* rhombohedral Al2 Ga3 Ru1 (R-3m): HSE06 hybrid DFT density of states within about 0.2 eV of the Fermi level 0.384 states/eV per atom
* orthorhombic Cd1 La2 Zn1 (Pmm2): GGA-PBEsol density of states within about 0.2 eV of the Fermi level 0.897 states/eV per atom, mean Fermi velocity 3.055 10⁵ m/s, shear modulus (Hill average) 21.04 GPa, Young's modulus (Hill average) 52.83 GPa, Drude plasma energy (mean over directions) 3.953 eV, resistivity times mean free path, ρλ (mean over directions) 14.76 10⁻¹⁶ Ω m²
* hexagonal N1 W2 (P6_3/mmc), +1.5% equibiaxial strain in (10-10): GGA-PBEsol density of states within about 0.2 eV of the Fermi level 0.590 states/eV per atom, energy relative to the unstrained cell 10.00 meV/atom, mean in-plane stress, positive in tension 8.687 GPa
* Sc3IrGa2AlGe2 (Amm2): DFT-LDA density of states within about 0.2 eV of the Fermi level 0.295 states/eV per atom